DFT results

dissociative attachment (e + Si(NH₂) → NH₂⁻ + Si, gas phase) | CCSD(T)//ωB97X-D3(BJ) (remark: not checked against measurements) | E_th (thermochemical, 0 K) 3.62 eV
gas-phase dissociative electron attachment e⁻ + GeCl2(OiPr) → GeCl(OiPr)⁻ + Cl | r²SCAN-D4//ωB97X-D3(BJ) (remark: not checked against measurements) | E_th (thermochemical, 0 K) 1.17 eV
gas-phase dissociative electron attachment e⁻ + ZrF3(NMe2) → ZrF2(NMe2)⁻ + F | PBE0-D3(BJ)//ωB97X-D3(BJ) (remark: not checked against measurements) | E_th (thermochemical, 0 K) 6.02 eV
gas-phase NH₃⁺ formation via e⁻ + GaH(NH₃) → GaH + NH₃⁺ + 2e⁻ | r²SCAN-D4//ωB97X-D3(BJ) (remark: not checked against measurements) | E_th (thermochemical, 0 K) 10.40 eV
gas-phase dissociative electron attachment e⁻ + AlMe3(OMe2) → AlMe2(OMe2)⁻ (as loosely held pieces) + CH3 | ωB97M-V//ωB97X-D3(BJ) (remark: not checked against measurements) | E_th (thermochemical, 0 K) 3.37 eV
electron-impact ion-pair formation from gas-phase NbO₂(OH) giving NbO(OH)⁺ and O⁻ | ωB97M-V//ωB97X-D3(BJ) (remark: not checked against measurements) | E_th (thermochemical, 0 K) 12.51 eV
gas-phase dissociative ionization e⁻ + SbH2(NHMe) → SbH(NHMe)⁺ + H + 2 e⁻ | CCSD(T)//ωB97X-D3(BJ) (remark: not checked against measurements) | E_th (thermochemical, 0 K) 9.57 eV
the gas-phase dissociative electron attachment e⁻ + Sb(vinyl)Cl2 → SbCl2 + C2H3⁻ | r²SCAN-D4//ωB97X-D3(BJ) (remark: not checked against measurements) | E_th (thermochemical, 0 K) 2.13 eV
gas-phase dissociative ionization e⁻ + Ir(C5Me5)(cod) → Ir(C5Me5) + cod⁺ + 2 e⁻, cod: 1,5-cyclooctadiene | PBE0-D3(BJ)//ωB97X-D3(BJ) (remark: not checked against measurements; a ground state's spin is unsure) | E_th (thermochemical, 0 K) 13.62 eV
gas-phase dissociative electron attachment e⁻ + In(EtCp)Me2 → In(EtCp)Me + CH3⁻ | PBE0-D3(BJ)//ωB97X-D3(BJ) (remark: not checked against measurements) | E_th (thermochemical, 0 K) 2.52 eV
the gas-phase dissociative ionization e⁻ + VO2 → VO⁺ + O + 2 e⁻ | ωB97M-V//ωB97X-D3(BJ) (remark: not checked against measurements; unsure, as CCSD(T) disagrees) | E_th (thermochemical, 0 K) 12.56 eV
ionizing electron–WF₄(OH) collision in the gas phase that yields the WF₄ cation, a neutral OH fragment and 2 free electrons | PBE0-D3(BJ)//ωB97X-D3(BJ) (remark: not checked against measurements) | E_th (thermochemical, 0 K) 12.84 eV
reaction IrH₂Cl(g) + e⁻ → IrH₂(g) + Cl⁻(g) | B2GP-PLYP-D3(BJ)//ωB97X-D3(BJ) (remark: not checked against measurements) | E_th (thermochemical, 0 K) -0.10 eV
gas-phase ion-pair formation e⁻ + Ni(MeCp)F → NiF⁻ + MeCp⁺ + e⁻ | B2GP-PLYP-D3(BJ)//ωB97X-D3(BJ) (remark: not checked against measurements; a ground state's spin is unsure) | E_th (thermochemical, 0 K) 10.03 eV
electron-impact ion-pair formation from gas-phase ZrHF giving ZrF⁺ and H⁻ | r²SCAN-D4//ωB97X-D3(BJ) (remark: not checked against measurements) | E_th (thermochemical, 0 K) 9.05 eV
the gas-phase ion-pair formation e⁻ + MeNHNH2 → NHMe⁺ (rearranged) + NH2⁻ + e⁻, parent molecule: methylhydrazine | B2GP-PLYP-D3(BJ)//ωB97X-D3(BJ) (remark: not checked against measurements) | E_th (thermochemical, 0 K) 7.89 eV
gas-phase electron-impact dissociative ionization e + SiCl₂BrI → SiClBrI⁺ + Cl + 2e | B2GP-PLYP-D3(BJ)//ωB97X-D3(BJ) (remark: not checked against measurements) | E_th (thermochemical, 0 K) 11.89 eV
the gas-phase dissociative ionization e⁻ + NbO2 → NbO⁺ + O + 2 e⁻ | PBE0-D3(BJ)//ωB97X-D3(BJ) (remark: not checked against measurements) | E_th (thermochemical, 0 K) 13.53 eV
dissociative electron capture by gaseous PF₄ to give PF₃⁻ and atomic fluorine | r²SCAN-D4//ωB97X-D3(BJ) (remark: not checked against measurements) | E_th (thermochemical, 0 K) 2.89 eV
the gas-phase dissociative electron attachment e⁻ + V(OMe)3 → V(OMe)2⁻ + OCH3 | r²SCAN-D4//ωB97X-D3(BJ) (remark: not checked against measurements) | E_th (thermochemical, 0 K) 3.29 eV
gas-phase dissociative ionization e⁻ + AlH(OtBu) → AlH + OtBu⁺ (rearranged) + 2 e⁻ | PBE0-D3(BJ)//ωB97X-D3(BJ) (remark: not checked against measurements) | E_th (thermochemical, 0 K) 9.39 eV
the gas-phase dissociative electron attachment e⁻ + MgH(NHMe) → Mg(NHMe)⁻ + H | ωB97M-V//ωB97X-D3(BJ) (remark: not checked against measurements) | E_th (thermochemical, 0 K) 1.97 eV
the gas-phase dissociative electron attachment e⁻ + SiH3(OMe) → SiH3⁻ + OCH3 | CCSD(T)//ωB97X-D3(BJ) (remark: not checked against measurements) | E_th (thermochemical, 0 K) 3.36 eV
reaction IrCl₂(NH₂)(g) + e⁻ → IrCl(NH₂)(g) + Cl⁻(g) | r²SCAN-D4//ωB97X-D3(BJ) (remark: not checked against measurements; includes a large, rough spin-orbit shift; a ground state's spin is unsure) | E_th (thermochemical, 0 K) -0.29 eV
the gas-phase dissociative ionization e⁻ + ZnCl(OH) → Zn(OH)⁺ + Cl + 2 e⁻ | PBE0-D3(BJ)//ωB97X-D3(BJ) (remark: not checked against measurements) | E_th (thermochemical, 0 K) 13.14 eV
ionizing electron–WF₅(NCO) collision in the gas phase that yields the WF₅ cation, a neutral NCO fragment and 2 free electrons | B2GP-PLYP-D3(BJ)//ωB97X-D3(BJ) (remark: not checked against measurements) | E_th (thermochemical, 0 K) 12.95 eV
the gas-phase dissociative ionization e⁻ + CoCp(CNMe) → Co(CNMe)⁺ + Cp + 2 e⁻, CNMe: methyl isocyanide | ωB97M-V//ωB97X-D3(BJ) (remark: not checked against measurements) | E_th (thermochemical, 0 K) 9.29 eV
the gas-phase dissociative electron attachment e⁻ + SnCl2(OiPr) → SnCl(OiPr) + Cl⁻ | PBE0-D3(BJ)//ωB97X-D3(BJ) (remark: not checked against measurements) | E_th (thermochemical, 0 K) -1.62 eV
ionizing electron–Fe(CO)₃(PH₃) collision in the gas phase that yields the Fe(CO)₃ cation, a neutral PH₃ fragment and 2 free electrons | r²SCAN-D4//ωB97X-D3(BJ) (remark: not checked against measurements; a ground state's spin is unsure) | E_th (thermochemical, 0 K) 9.16 eV
the gas-phase dissociative ionization e⁻ + YOBr → YO + Br⁺ + 2 e⁻ | r²SCAN-D4//ωB97X-D3(BJ) (remark: not checked against measurements) | E_th (thermochemical, 0 K) 15.99 eV
gas-phase dissociative electron attachment e⁻ + AlH(OMe) → Al(OMe) + H⁻ | r²SCAN-D4//ωB97X-D3(BJ) (remark: not checked against measurements) | E_th (thermochemical, 0 K) 0.98 eV
gas-phase electron-impact dissociative ionization e + TeOBr → TeBr⁺ + O + 2e | CCSD(T)//ωB97X-D3(BJ) (remark: not checked against measurements) | E_th (thermochemical, 0 K) 12.23 eV